the gas-phase reaction Sc(SiMe3)3 → Sc(SiMe3)2 + SiMe3 / PBE0-D3(BJ) / d(Sc-Si) to the leaving ligand in the reactant: 2.727 angstrom / total Wiberg-Mayer bond order to the leaving ligand: 0.81 / relaxed force constant (1/compliance constant) of the scissile bond: 90 N/m / net Bader charge on the leaving group in the reactant: -0.50 e / electronic dissociation energy to unrelaxed fragments: 218 kJ mol⁻¹